Simulation summary

r²SCAN+rVV10 run on Ru(EtCp)2 adsorbed on bare Mo(110), coverage 0.89 per nm², intact (remark: partly dissociated, with a bond stretched by over 18%) finished: q_ads (Bader, net) = -1.94 e, Δφ upon adsorption = -1.49 eV
DLPNO-CCSD(T)/CBS//B3LYP-D4 plus ωB97M-V/SMD solvation run on reaction of H3PO4 with SiF3–OSiH3 (model compound for SiO2) that cleaves the Si–O linkage in aqueous solution, 3 added explicit waters, c(etchant) = 1 mol/L, along the associative path (remark: this method missed its lab check) finished: Gibbs free energy barrier at 25 °C (largest rise from the reactants or any preceding minimum) = 67.0 kJ/mol, log10 of the per-bond transition state theory rate in s⁻¹ at 25 °C in 1 M etchant = 1.1
HSE06-D3(BJ)//r²SCAN+rVV10 run on a-SiO2 (4.1 OH/nm²), bis(tert-butylimido)bis(dimethylamido)molybdenum adsorbed on a full inhibitor layer of trimethoxy(propyl)silane (bound by Si(nPr)(OMe)3 + H* → SiC5H13O2* + CH4O; 2.8 per nm²), less one molecule per cell,, 1.45 nm² supercell (remark: not checked against measurements; one patch of a glass that a learned potential made; the slab has a lower form) finished: non-dissociative adsorption energy (negative if bound) = -1.00 eV
optB88-vdW//r²SCAN+rVV10 run on bare Ru(0001), HfCl4 adsorbed on a full inhibitor layer of diethyl disulfide (bound by Et2S2 → 2 C2H5S*; 2.5 per nm²), less one molecule per cell,, 1.57 nm² cell (remark: not checked against measurements) finished: non-dissociative adsorption energy (negative if bound) = -2.71 eV
transition-state theory on HSE06-D3(BJ)//r²SCAN+rVV10 run on model of the native oxide film on cobalt, wurtzite CoO(0001) with bridging OH at a surface density of 5.7 nm⁻², reaction BuPO3H2 → O2P(OH)Bu* + H* (by O-H scission; BuPO3H2 = butylphosphonic acid), supercell area 1.40 nm², p_gas = 10 Pa (remark: r2SCAN+rVV10 missed its lab check on sticking probabilities; an upper limit; no saddle was found) finished: log10 of the net rate per site in s⁻¹ at 150 °C, ignoring competing reactions = 4.3, log10 of the net rate per site in s⁻¹ at 250 °C, ignoring competing reactions = 4.3, log10 of the net rate per site in s⁻¹ at 350 °C, ignoring competing reactions = 4.3, log10 of the net rate per site in s⁻¹ at 450 °C, ignoring competing reactions = 4.1
scalar-relativistic ωB97M-V run on single gas-phase pair of neutral Co and Cu atoms, lowest potential curve found, separated-atom asymptote set to zero (remark: not checked against measurements) finished: V(r = 1.2 Å) = 30.23 eV, V(r = 1.3 Å) = 19.00 eV, V(r = 1.4 Å) = 11.74 eV, V(r = 1.5 Å) = 6.900 eV, V(r = 1.6 Å) = 3.731 eV, V(r = 1.8 Å) = 0.373 eV
PBE0-D3(BJ) run on gas-phase reaction MoF4 → MoF3 + F finished: initial-state Mo-F bond length for the ligand that is lost = 1.848 Å, total WMBO to the leaving ligand = 0.82, relaxed stretching force constant of the bond being broken = 440 N/m, QTAIM charge of the leaving ligand in the reactant = -0.62 e, electronic dissociation energy to frozen fragments = 484 kJ/mol
ωB97M(2)//PBE0-D3(BJ) run on gas-phase reaction MnCp(CO)2(NMe3) → MnCp(CO)(NMe3) + CO (remark: this method missed its lab check; far from the other functionals; a ground state's spin is unsure) finished: bond dissociation enthalpy at 298 K = 262.8 kJ/mol